DFT results

crystal; space group; system; method; remark; result
LaCoZn2; Cmcm; (100) face, LaCoZn2-terminated, with LaCoZn2 beneath; r²SCAN; -; "outer atoms move out from slab middle (La) 0.03 Å; outer atoms move out from slab middle (Co) -0.27 Å; outer atoms move out from slab middle (Zn) -0.10 Å"
indium(II) telluride; R-3m; I replacing Te; r2SCAN+rVV10 with HSE06 band edges; further charges may be stable; emission width at 300 K (hole capture at charge -1) 0.31 eV
HgTe; P3221; Te on Hg's site, in the growth that favours it most; r2SCAN+rVV10 with HSE06 band edges; further charges may be stable; formation energy with Fermi level in mid gap 0.72 eV
BaAg2SnSe4; I222; Ba-on-Sn antisite defect, in the growth that favours it most; r2SCAN+rVV10 with HSE06 band edges; further charges may be stable; formation energy with Fermi level in mid gap 1.68 eV